Experiment gives Si (phase not stated) at ambient pressure a hole mass of 0.16 m_e (smallest effective mass). When type-VIII clathrate silicon (under 1.5 GPa pressure) is calculated with SCC-DFTB (tight binding), the directional harmonic mean hole mass ⟨1/m<sub>h</sub>*⟩⁻¹ is 1.405 m₀. We ran PBEsol on HfZr<sub>2</sub>TiO<sub>8</sub> (space group C222) (-3% equibiaxial strain in (001)) (remark: doubtful) and found that its directional harmonic mean hole mass ⟨1/m<sub>h</sub>*⟩⁻¹ is 2.405 m₀. We ran r2SCAN+rVV10 on a sheet of W<sub>2</sub>Se<sub>3</sub>S (in-plane ε<sub>xx</sub> = ε<sub>yy</sub> = +1%) and found that its directional harmonic mean hole mass ⟨1/m<sub>h</sub>*⟩⁻¹ is 0.417 m₀, its elastic strain energy is 3.067 meV atom⁻¹ and its mean in-plane 2D stress (positive = tensile) is 1.608 N/m. When a sheet of NiH<sub>2</sub>O<sub>2</sub> is calculated with r²SCAN, the directional harmonic mean hole mass ⟨1/m<sub>h</sub>*⟩⁻¹ is 1.163 m₀ and the largest local spin magnetic moment μ<sub>spin</sub> is 1.687 μB. We ran PBE on Mg<sub>2</sub>TiGeO<sub>6</sub> (space group R3) (-1.6% equibiaxial strain in (10-10)) (remark: doubtful) and found that its directional harmonic mean hole mass ⟨1/m<sub>h</sub>*⟩⁻¹ is 1.701 m₀. When rutile germanium dioxide (-1% equibiaxial strain in (100)) is calculated with PBEsol, the directional harmonic mean hole mass ⟨1/m<sub>h</sub>*⟩⁻¹ is 1.370 m₀, the elastic strain energy is 2.272 meV atom⁻¹ and the average of the two in-plane principal stresses (tension taken as positive) is -3.706 GPa. We ran PBEsol on PbCdSe<sub>2</sub>O<sub>6</sub> (space group Pm) (remark: doubtful) and found that its directional harmonic mean hole mass ⟨1/m<sub>h</sub>*⟩⁻¹ is 1.561 m₀. When WSSe (space group P-3m1) is calculated with PBE+D3(BJ), the directional harmonic mean hole mass ⟨1/m<sub>h</sub>*⟩⁻¹ is 0.754 m₀. When a sheet of Ge2SeTe (+1% biaxial strain in its plane) is calculated with rev-vdW-DF2, the directional harmonic mean hole mass ⟨1/m<sub>h</sub>*⟩⁻¹ is 0.157 m₀, the elastic strain energy is 1.448 meV atom⁻¹ and the mean in-plane 2D stress (positive = tensile) is 1.139 N/m. When ZnSiO<sub>3</sub> (zinc metasilicate) (space group Ibam) is calculated with GLLB-SC, the directional harmonic mean hole mass ⟨1/m<sub>h</sub>*⟩⁻¹ is 1.687 m₀. We ran PBE on InGaO<sub>3</sub> (space group R-3) (-2.4% [1-100] uniaxial strain, lateral dimensions fixed) (remark: doubtful) and found that its directional harmonic mean hole mass ⟨1/m<sub>h</sub>*⟩⁻¹ is 1.473 m₀ and its uniaxial stress (+ tensile, − compressive) is -7.778 GPa. When AlInN2 (space group Cm) (+1.5% biaxial strain in the (001) plane, other dimensions held) is calculated with PBEsol, the directional harmonic mean hole mass ⟨1/m<sub>h</sub>*⟩⁻¹ is 0.354 m₀, the elastic strain energy is 6.517 meV atom⁻¹ and the average of the two in-plane principal stresses (tension taken as positive) is 5.283 GPa.